{"compound": "CsAu2PSe4", "space_group": "I222", "method": "r2SCAN+rVV10", "mean Bader charge (Cs) [e]": 0.81, "mean Bader charge (Au) [e]": -0.01, "mean Bader charge (P) [e]": 0.50, "mean Bader charge (Se) [e]": -0.32}
{"compound": "SrTmIO6", "space_group": "P-31c", "method": "DFT-r2SCAN", "nearest neighbours (I–O) [Å]": 1.88, "nearest neighbours (Tm–O) [Å]": 2.22, "nearest neighbours (Sr–O) [Å]": 2.55}
{"compound": "SrAuZn2Ga", "space_group": "Imm2", "method": "DFT-r2SCAN", "plasma frequency [eV]": 5.53, "rms Fermi velocity [×10⁵ m/s]": 7.01, "resistivity times mean free path [×10⁻¹⁶ Ω m²]": 12.6, "lowest plasma frequency [eV]": 5.38, "highest plasma frequency [eV]": 5.73, "resistivity times mean free path along best axis [×10⁻¹⁶ Ω m²]": 11.0}
{"compound": "KCoNpCl6", "space_group": "P312", "method": "r2SCAN+U+rVV10", "volume [Å³ per atom]": 29.0}